Simulation summary

triclinic Zr2Te4O11Cl2 in P-1 / DD-r2SCANH with spin-orbit coupling / calculated bandgap 4.98 eV